Simulation summary

Task: estimate the PBEsol+DMFT result for BaCoGe in P4/nmm.
Answer: maximum long-time d-shell magnetic moment in the paramagnetic phase 0.149 Bohr magnetons, max. instantaneous d moment 1.403 Bohr magnetons and ratio of the quasiparticle effective mass to the band mass 1.159

Q: What does PBEsol+DMFT give for vanadium at the Si position in wurtzite-derived beryllium silicon nitride (1 out of 8)?
A: The maximum long-time d-shell magnetic moment in the paramagnetic phase is 1.036 Bohr magnetons and the max. instantaneous d moment is 1.669 Bohr magnetons.

Task: estimate the PBEsol+DMFT result for the (100) surface of LaRu2SiAs in I4mm (6.3 Å film).
Answer: maximum long-time d-shell magnetic moment in the paramagnetic phase 0.168 Bohr magnetons, max. instantaneous d moment 1.473 Bohr magnetons and ratio of the quasiparticle effective mass to the band mass 1.137

Q: What does PBEsol+DMFT give for a (11-20)-oriented BiNiTe surface in P3m1 (8.0 Å slab)?
A: The maximum long-time d-shell magnetic moment in the paramagnetic phase is 0.086 Bohr magnetons, the max. instantaneous d moment is 0.968 Bohr magnetons and the ratio of the quasiparticle effective mass to the band mass is 1.223.

Task: estimate the PBEsol+DMFT result for a (010)-oriented Fe2CuS3 surface in Pnma (9.6 Å slab).
Answer: maximum long-time d-shell magnetic moment in the paramagnetic phase 0.991 Bohr magnetons, max. instantaneous d moment 2.014 Bohr magnetons and ratio of the quasiparticle effective mass to the band mass 1.912

Task: estimate the PBEsol+DMFT result for Si at the N position (Si_N) (site 1 of 3) in CrMg3N4 in Pmn2_1 (with 12.5% silicon).
Answer: maximum long-time d-shell magnetic moment in the paramagnetic phase 0.143 Bohr magnetons and max. instantaneous d moment 1.766 Bohr magnetons

Task: estimate the PBEsol+DMFT result for Mo at the Mn position (Mo_Mn) in L21 Co2MnGe (1 out of 8).
Answer: maximum long-time d-shell magnetic moment in the paramagnetic phase 3.435 Bohr magnetons and max. instantaneous d moment 3.608 Bohr magnetons

Task: estimate the PBEsol+DMFT result for neutral antisite Ca on the Co sublattice (Ca_Co) in dolomite-type CoCaC2O6 (40 atoms per supercell).
Answer: maximum long-time d-shell magnetic moment in the paramagnetic phase 2.868 Bohr magnetons and max. instantaneous d moment 2.892 Bohr magnetons

Task: estimate the PBEsol+DMFT result for Cu at the Ti position (Cu_Ti) in rhombohedral barium titanium oxide (1 out of 9).
Answer: maximum long-time d-shell magnetic moment in the paramagnetic phase 0.420 Bohr magnetons and max. instantaneous d moment 0.941 Bohr magnetons

Q: What does PBEsol+DMFT give for a neutral Ga vacancy in FeCoGa2 in P4/mmm (32-atom cell)?
A: The maximum long-time d-shell magnetic moment in the paramagnetic phase is 1.748 Bohr magnetons and the max. instantaneous d moment is 2.292 Bohr magnetons.

Task: estimate the PBEsol+DMFT result for K at the Ca position (K_Ca) in CuCaO2 in P4/mmm (1 out of 8).
Answer: maximum long-time d-shell magnetic moment in the paramagnetic phase 0.344 Bohr magnetons and max. instantaneous d moment 0.843 Bohr magnetons

Q: What does PBEsol+DMFT give for Ti at the Ta position (Ti_Ta) in GaMn2Ta in Fm-3m (1 out of 8)?
A: The maximum long-time d-shell magnetic moment in the paramagnetic phase is 1.515 Bohr magnetons and the max. instantaneous d moment is 2.451 Bohr magnetons.

Task: estimate the PBEsol+DMFT result for Cr at the vanadium position (Cr_V) in a sheet of VZrHfS6 (1 out of 4).
Answer: maximum long-time d-shell magnetic moment in the paramagnetic phase 2.957 Bohr magnetons and max. instantaneous d moment 3.217 Bohr magnetons

Task: estimate the PBEsol+DMFT result for a (10-11) slab of SnV (about 8 Å thick, with indium in place of the outermost tin).
Answer: maximum long-time d-shell magnetic moment in the paramagnetic phase 0.823 Bohr magnetons, max. instantaneous d moment 2.143 Bohr magnetons and ratio of the quasiparticle effective mass to the band mass 1.542

Q: What does PBEsol+DMFT give for As at the O position (As_O) (site 1 of 3) in Mg3V2O8 (magnesium orthovanadate) in Cmce (1 out of 16)?
A: The maximum long-time d-shell magnetic moment in the paramagnetic phase is 0.206 Bohr magnetons and the max. instantaneous d moment is 1.561 Bohr magnetons.

Task: estimate the PBEsol+DMFT result for Cd at the Ga position (Cd_Ga) in Ga2FeRu3 in P4/mmm (1 out of 8).
Answer: maximum long-time d-shell magnetic moment in the paramagnetic phase 2.494 Bohr magnetons and max. instantaneous d moment 2.755 Bohr magnetons

Task: estimate the PBEsol+DMFT result for AlGa2Ru3 in Cmmm.
Answer: maximum long-time d-shell magnetic moment in the paramagnetic phase 0.149 Bohr magnetons, max. instantaneous d moment 1.454 Bohr magnetons and ratio of the quasiparticle effective mass to the band mass 1.221

Task: estimate the PBEsol+DMFT result for In4CuMn3 in I4/mmm (remark: not the ground state).
Answer: maximum long-time d-shell magnetic moment in the paramagnetic phase 3.130 Bohr magnetons and max. instantaneous d moment 3.360 Bohr magnetons

Q: What does PBEsol+DMFT give for Zn substituting for Ga in NbRhCoGa in F-43m (1 in 8)?
A: The maximum long-time d-shell magnetic moment in the paramagnetic phase is 1.222 Bohr magnetons and the max. instantaneous d moment is 1.698 Bohr magnetons.

Q: What does PBEsol+DMFT give for Al at the Ga position (Al_Ga) (site 2 of 2) in MnGa2O4 (manganese gallate) in I-4 (1 out of 10)?
A: The maximum long-time d-shell magnetic moment in the paramagnetic phase is 4.836 Bohr magnetons and the max. instantaneous d moment is 4.853 Bohr magnetons.

Q: What does PBEsol+DMFT give for a (100)-oriented Ir4Fe3Cr surface in I4/mmm (5.6 Å slab)?
A: The maximum long-time d-shell magnetic moment in the paramagnetic phase is 2.488 Bohr magnetons and the max. instantaneous d moment is 3.100 Bohr magnetons.

Task: estimate the PBEsol+DMFT result for Ru substituting for Rh (next to 6 Co and 6 Rh) in Rh2Co3 in P-6m2 (25% Ru).
Answer: maximum long-time d-shell magnetic moment in the paramagnetic phase 0.871 Bohr magnetons and max. instantaneous d moment 1.675 Bohr magnetons

Q: What does PBEsol+DMFT give for the neutral Se vacancy (V_Se) in SnMnLi2Se4 in I-4 (32 atoms per supercell)?
A: The maximum long-time d-shell magnetic moment in the paramagnetic phase is 4.822 Bohr magnetons and the max. instantaneous d moment is 4.841 Bohr magnetons.

Task: estimate the PBEsol+DMFT result for Fe4YSi2 in P4_2/mnm.
Answer: maximum long-time d-shell magnetic moment in the paramagnetic phase 0.689 Bohr magnetons, max. instantaneous d moment 1.886 Bohr magnetons and ratio of the quasiparticle effective mass to the band mass 1.926

Task: estimate the PBEsol+DMFT result for NbCoNi3Ag in R3m.
Answer: maximum long-time d-shell magnetic moment in the paramagnetic phase 0.301 Bohr magnetons, max. instantaneous d moment 1.765 Bohr magnetons and ratio of the quasiparticle effective mass to the band mass 1.544

Q: What does PBEsol+DMFT give for NiMnF6 in R-3?
A: The maximum long-time d-shell magnetic moment in the paramagnetic phase is 2.957 Bohr magnetons and the max. instantaneous d moment is 3.081 Bohr magnetons.

Task: estimate the PBEsol+DMFT result for a neutral F vacancy in SrMn2F6 in P-31m (27-atom cell).
Answer: maximum long-time d-shell magnetic moment in the paramagnetic phase 4.920 Bohr magnetons and max. instantaneous d moment 4.928 Bohr magnetons

Task: estimate the PBEsol+DMFT result for the neutral Ge vacancy (V_Ge) in Co3Y2Ge in P6_3/mmc (36 atoms per supercell).
Answer: maximum long-time d-shell magnetic moment in the paramagnetic phase 0.534 Bohr magnetons and max. instantaneous d moment 1.515 Bohr magnetons

Task: estimate the PBEsol+DMFT result for Zn at the Cu position (Zn_Cu) in orthorhombic copper germanate (1 out of 6) (remark: not the ground state).
Answer: maximum long-time d-shell magnetic moment in the paramagnetic phase 0.873 Bohr magnetons and max. instantaneous d moment 0.945 Bohr magnetons

Q: What does PBEsol+DMFT give for the (0001) surface of CoNi3Cu2 in P-3m1 (6.1 Å film)?
A: The maximum long-time d-shell magnetic moment in the paramagnetic phase is 1.639 Bohr magnetons and the max. instantaneous d moment is 1.842 Bohr magnetons.

Task: estimate the PBEsol+DMFT result for KH4MnO2Cl3 in P-1.
Answer: maximum long-time d-shell magnetic moment in the paramagnetic phase 4.869 Bohr magnetons and max. instantaneous d moment 4.882 Bohr magnetons

Task: estimate the PBEsol+DMFT result for Mn2YSi in R3m.
Answer: maximum long-time d-shell magnetic moment in the paramagnetic phase 0.554 Bohr magnetons, max. instantaneous d moment 2.078 Bohr magnetons and ratio of the quasiparticle effective mass to the band mass 1.426